DFT results

formula  symmetry  system  method  result
Zn$_{3}$SSe$_{2}$  #119  -  SevenNet-0 (machine-learned potential)  lowest q = 0 optical phonon frequency ν$_{opt}$ (minus sign if imaginary) 70.76 cm^-1
CeHfN2  P4/mmm  -  PET-OMat-S (machine-learned potential)  lowest q = 0 optical phonon frequency ν$_{opt}$ (minus sign if imaginary) 141.5 cm^-1
Pt3Hg  Pm-3m  +1.6% biaxial strain in the (111) plane, other dimensions held  DFT (PBEsol)  lowest q = 0 optical phonon frequency ν$_{opt}$ (minus sign if imaginary) 89.43 cm^-1
Hf$_{4}$S$_{7}$Te  #160  -  MACE-MPA-0 (machine-learned potential)  lowest q = 0 optical phonon frequency ν$_{opt}$ (minus sign if imaginary) 42.61 cm^-1
AlInGa2O6  P-3m1  -  SevenNet-l3i5 (machine-learned potential)  lowest q = 0 optical phonon frequency ν$_{opt}$ (minus sign if imaginary) 93.91 cm^-1
Sr2TiZnO6  P4/mmm  -  MACE-MPA-0 (machine-learned potential)  lowest q = 0 optical phonon frequency ν$_{opt}$ (minus sign if imaginary) -61.86 cm^-1
CdHgTe2  P3m1  at 1 GPa  PW91  lowest q = 0 optical phonon frequency ν$_{opt}$ (minus sign if imaginary) 20.62 cm^-1
HgZnSSe  #156  -  DFT (PBE)  lowest q = 0 optical phonon frequency ν$_{opt}$ (minus sign if imaginary) 31.17 cm^-1
BaSrPbSnO6  P3m1  -  DFT (PBE)  lowest q = 0 optical phonon frequency ν$_{opt}$ (minus sign if imaginary) -127.9 cm^-1
Hf$_{6}$FeTeS  #174  -  PET-OMat-S (machine-learned potential)  lowest q = 0 optical phonon frequency ν$_{opt}$ (minus sign if imaginary) 67.88 cm^-1
CdHgSeTe  #156  -  DFT (PBEsol)  lowest q = 0 optical phonon frequency ν$_{opt}$ (minus sign if imaginary) 22.94 cm^-1
Pb2CaMoO6  Fm-3m  -  DFT (PBEsol)  lowest q = 0 optical phonon frequency ν$_{opt}$ (minus sign if imaginary) -200.2 cm^-1; mean clamped-ion dielectric constant 7.353; n$_{avg}$ (long-wavelength limit, mean over directions) 2.712; birefringence n$_{∥}$ − n$_{⊥}$ relative to the optic axis 0.000